Calculated properties

an adlayer of CH3C on Si-terminated ZrSi2(021) (axes c < a < b) (0.92 nm² cell) was studied in RPBE//rev-vdW-DF2 (remark: not checked against measurements), where its average formation energy per adsorbate at a coverage of 1.1 nm⁻², relative to gas-phase CH4 and H2 equals 2.09 eV, its average formation energy per adsorbate at a coverage of 2.2 nm⁻², relative to gas-phase CH4 and H2 equals 2.12 eV, its average formation energy per adsorbate at a coverage of 3.3 nm⁻², relative to gas-phase CH4 and H2 equals 2.16 eV, its average formation energy per adsorbate at a coverage of 4.4 nm⁻², relative to gas-phase CH4 and H2 equals 2.32 eV, its average formation energy per adsorbate at a coverage of 5.5 nm⁻², relative to gas-phase CH4 and H2 equals 2.46 eV and its average formation energy per adsorbate at a coverage of 6.6 nm⁻², relative to gas-phase CH4 and H2 equals 2.58 eV.

An O atom (neighbours Zn at 1.96 Å (which has 4 O), In at 2.18 Å (6 O), In at 2.26 Å (6 O), In at 2.38 Å (6 O); 3.27 Å from the defect) at an O vacancy (charge 0; the missing O was bonded to 1 In and 3 Zn; nearest metals Zn at 1.8 Å, Zn at 1.8 Å, Zn at 1.8 Å, In at 2.2 Å and Zn at 3.1 Å) in non-crystalline In-Zn oxide of metal composition In:Zn = 1:3 was studied in r2SCAN ΔSCF (remark: not checked against measurements; a learned potential made the glass; includes a lasting rearrangement of the glass), where its O 1s XPS binding energy shift vs. the mean over O atoms in the defect-free film equals -0.54 eV.

An N atom (in C2H6N; bonded to 2 C, and to 2 Mo of the surface) of the adsorbed product of the step SiMe3* → SiMe2* + Me* (earlier: SiMe3(NMe2) dissociates at its bond to NMe2) on Mo(110) (clean surface) (coverage 0.89 per nm²) was studied in r2SCAN+rVV10 (remark: the product may have lower forms), where its N–C bond length equals 1.47 angstrom, its r(N_ads–Mo_surf) equals 2.20 angstrom and its height above the topmost non-hydrogen atom of the adsorbate-free surface equals 1.8 angstrom.

Within scalar-relativistic r2SCAN, an isolated pair of neutral K and Co atoms (lowest electronic state found, spin-unrestricted) is found to have a total spin squared ⟨S²⟩ at an interatomic distance of 1.8 Å of 2.05, a total spin squared ⟨S²⟩ at an interatomic distance of 2 Å of 2.05, a total spin squared ⟨S²⟩ at an interatomic distance of 2.2 Å of 2.04 and a total spin squared ⟨S²⟩ at an interatomic distance of 2.4 Å of 2.04.

Within DD-PBE0, nitrogen substituting for oxygen in amorphous InGaZnO4 (at an O site originally bonded to Ga at 1.86 Å, Zn at 1.97 Å, In at 2.21 Å, Fermi level at the conduction band minimum, against ½N2 and ½O2) (remark: a learned potential made the glass; not checked against measurements, and a related check on crystals missed; a single hole may be bound too weakly; one site in one model) is found to have an E_form, charge state 0 of 4.77 eV.

Within B2GP-PLYP-D3(BJ)//ωB97X-D3(BJ), SiH4 → SiH3 + H (gas phase) (remark: not checked against measurements) is found to have a BDE at 0 K of 3.82 eV.

Within r2SCAN-D4//ωB97X-D3(BJ), the process MoO2F(g) + e⁻ → MoO2(g) + F⁺(g) + 2e⁻ (remark: not checked against measurements) is found to have a 0 K thermochemical limit for the reaction of 23.46 eV.

Within DFT-PBEsol, S solute at the Cu Σ5(310)[001] STGB (fcc) (1.24 solute atoms per nm²) (remark: the same calculation in r2SCAN missed its lab check) is found to have a strongest-binding-site segregation energy, relative to the most stable site in bulk Cu (negative if bound) of -0.93 eV.